Computed values

[SiO(C6H5O)(OH)2]⁻ in aqueous solution, tetrahedral, singlet, ligand bound by 1 phenolic O; ligand, in any protonation state: phenolate
functional: B3LYP-D4/C-PCM with no outer waters
highest harmonic wavenumber: 3819 cm-1

[Ge(C2H2O3)(OH)4]2- in aqueous media, octahedral, singlet, ligand bound by 1 alcohol O and 1 carboxyl O; ligand, in any protonation state: glycolate
functional: B3LYP-D4/C-PCM with no outer waters
highest harmonic wavenumber: 3811 cm-1

[Ba(NO3)(OH)(H2O)7](aq), roughly tricapped trigonal prismatic, singlet, ligand bound by 1 O; ligand, in any protonation state: nitrate
functional: B3LYP-D4/C-PCM with no outer waters
highest harmonic wavenumber: 3844 cm-1

[Ga(C5H10NO2S)(H2O)4]²⁺ dissolved in water, octahedral, singlet, ligand bound by 1 amine N and 1 carboxyl O; ligand, in any protonation state: L-methioninate
functional: B3LYP-D4/C-PCM with no outer waters
highest harmonic wavenumber: 3792 cm-1

[Ti(C2O4)2(OH)(H2O)]⁻ in aqueous solution, distorted octahedral, singlet, ligand bound by 4 carboxyl O; ligand, in any protonation state: oxalate
functional: B3LYP-D4/C-PCM with no outer waters
highest harmonic wavenumber: 3811 cm-1